Compound  Symmetry  Theory  Result
Cu6AuGe  P-6m2  r2SCAN  3d-projected local density of states at the Fermi level per eV per copper atom 0.11; 5d-projected local density of states at the Fermi level per eV per gold atom 0.083; 4s-projected local density of states at the Fermi level per eV per germanium atom 0.083; 4p-projected local density of states at the Fermi level per eV per germanium atom 0.48
Ta3NbGa2B2  P3m1  r2SCAN  5d-projected local density of states at the Fermi level per eV per tantalum atom 0.34; 4d-projected local density of states at the Fermi level per eV per niobium atom 0.38; 4s-projected local density of states at the Fermi level per eV per gallium atom 0.006; 4p-projected local density of states at the Fermi level per eV per gallium atom 0.11; 2p-projected local density of states at the Fermi level per eV per boron atom 0.022
Pd7InSb2P2  I4/mmm  r2SCAN  4d-projected local density of states at the Fermi level per eV per palladium atom 0.17; 5s-projected local density of states at the Fermi level per eV per indium atom 0.11; 5p-projected local density of states at the Fermi level per eV per indium atom 0.19; 5s-projected local density of states at the Fermi level per eV per antimony atom 0.072; 5p-projected local density of states at the Fermi level per eV per antimony atom 0.50; 3p-projected local density of states at the Fermi level per eV per phosphorus atom 0.39
Sc2MgHf2  P-3m1  r2SCAN  3d-projected local density of states at the Fermi level per eV per scandium atom 0.71; 5d-projected local density of states at the Fermi level per eV per hafnium atom 0.66
ScMnP  Pnma  r2SCAN  3d-projected local density of states at the Fermi level per eV per scandium atom 0.21; 3d-projected local density of states at the Fermi level per eV per manganese atom 0.43; 3p-projected local density of states at the Fermi level per eV per phosphorus atom 0.037
VPt4Zn3  P4/mmm  r2SCAN  3d-projected local density of states at the Fermi level per eV per vanadium atom 1.06; 5d-projected local density of states at the Fermi level per eV per platinum atom 0.23; 3d-projected local density of states at the Fermi level per eV per zinc atom 0.009
Sc2Co17C2  C2/m  r2SCAN  3d-projected local density of states at the Fermi level per eV per scandium atom 0.55; 3d-projected local density of states at the Fermi level per eV per cobalt atom 0.86; 2p-projected local density of states at the Fermi level per eV per carbon atom 0.26
HfTi2Si  Cmcm  r2SCAN  5d-projected local density of states at the Fermi level per eV per hafnium atom 0.73; 3d-projected local density of states at the Fermi level per eV per titanium atom 1.15; 3p-projected local density of states at the Fermi level per eV per silicon atom 0.13
ErCo2Ge2  I4/mmm  r2SCAN  5d-projected local density of states at the Fermi level per eV per erbium atom 0.46; 3d-projected local density of states at the Fermi level per eV per cobalt atom 0.66; 4s-projected local density of states at the Fermi level per eV per germanium atom 0.025; 4p-projected local density of states at the Fermi level per eV per germanium atom 0.19
CaAgBi  P63/mmc  r2SCAN+rVV10  3d-projected local density of states at the Fermi level per eV per calcium atom 0.041; 4d-projected local density of states at the Fermi level per eV per silver atom 0.007; 6s-projected local density of states at the Fermi level per eV per bismuth atom 0.005; 6p-projected local density of states at the Fermi level per eV per bismuth atom 0.030
BaZn3Sn3  R-3m  r2SCAN  5d-projected local density of states at the Fermi level per eV per barium atom 0.27; 3d-projected local density of states at the Fermi level per eV per zinc atom 0.008; 5s-projected local density of states at the Fermi level per eV per tin atom 0.061; 5p-projected local density of states at the Fermi level per eV per tin atom 0.55
Ni2Pt4Cu5  P2/m  r2SCAN  3d-projected local density of states at the Fermi level per eV per nickel atom 1.07; 5d-projected local density of states at the Fermi level per eV per platinum atom 0.60; 3d-projected local density of states at the Fermi level per eV per copper atom 0.20
Cr4GaC2S  P-6m2  r2SCAN  3d-projected local density of states at the Fermi level per eV per chromium atom 0.38; 4s-projected local density of states at the Fermi level per eV per gallium atom 0.009; 4p-projected local density of states at the Fermi level per eV per gallium atom 0.26; 2p-projected local density of states at the Fermi level per eV per carbon atom 0.035; 3p-projected local density of states at the Fermi level per eV per sulfur atom 0.021
Sc5Ir4In  P4/mmm  r2SCAN  3d-projected local density of states at the Fermi level per eV per scandium atom 0.19; 5d-projected local density of states at the Fermi level per eV per iridium atom 0.12; 5s-projected local density of states at the Fermi level per eV per indium atom 0.032; 5p-projected local density of states at the Fermi level per eV per indium atom 0.29
Ba2IrPtN  P4/mmm  r2SCAN+rVV10  5d-projected local density of states at the Fermi level per eV per barium atom 0.14; 5d-projected local density of states at the Fermi level per eV per iridium atom 0.37; 5d-projected local density of states at the Fermi level per eV per platinum atom 0.064; 2p-projected local density of states at the Fermi level per eV per nitrogen atom 0.22
Mg6Pt2Ga  Immm  r2SCAN  5d-projected local density of states at the Fermi level per eV per platinum atom 0.18; 4s-projected local density of states at the Fermi level per eV per gallium atom 0.081; 4p-projected local density of states at the Fermi level per eV per gallium atom 0.68
TiMnC  P-62m  r2SCAN  3d-projected local density of states at the Fermi level per eV per titanium atom 0.16; 3d-projected local density of states at the Fermi level per eV per manganese atom 0.52; 2p-projected local density of states at the Fermi level per eV per carbon atom 0.096
YPt7  Fm-3m  r2SCAN  4d-projected local density of states at the Fermi level per eV per yttrium atom 0.11; 5d-projected local density of states at the Fermi level per eV per platinum atom 1.15
Na3PaHf2S6  C2/m  r2SCAN  6d-projected local density of states at the Fermi level per eV per protactinium atom 0.37; 5f-projected local density of states at the Fermi level per eV per protactinium atom 1.26; 5d-projected local density of states at the Fermi level per eV per hafnium atom 0.91; 3p-projected local density of states at the Fermi level per eV per sulfur atom 0.058
Ta4Ru5Al  P4/mmm  r2SCAN  5d-projected local density of states at the Fermi level per eV per tantalum atom 0.72; 4d-projected local density of states at the Fermi level per eV per ruthenium atom 0.53; 3p-projected local density of states at the Fermi level per eV per aluminum atom 0.084
Ag3TiBr2F6  C2/m  r2SCAN  4d-projected local density of states at the Fermi level per eV per silver atom 0.74; 3d-projected local density of states at the Fermi level per eV per titanium atom 0.045; 4p-projected local density of states at the Fermi level per eV per bromine atom 1.01; 2p-projected local density of states at the Fermi level per eV per fluorine atom 0.059
Mg2FeIrO6  R3  r2SCAN+U  3d-projected local density of states at the Fermi level per eV per iron atom 0.010; 5d-projected local density of states at the Fermi level per eV per iridium atom 0.43; 2p-projected local density of states at the Fermi level per eV per oxygen atom 0.056
ScZr5  Cmmm  r2SCAN  3d-projected local density of states at the Fermi level per eV per scandium atom 1.00; 4d-projected local density of states at the Fermi level per eV per zirconium atom 1.32
Ta3W5  P4/mmm  r2SCAN  5d-projected local density of states at the Fermi level per eV per tantalum atom 0.33; 5d-projected local density of states at the Fermi level per eV per tungsten atom 0.33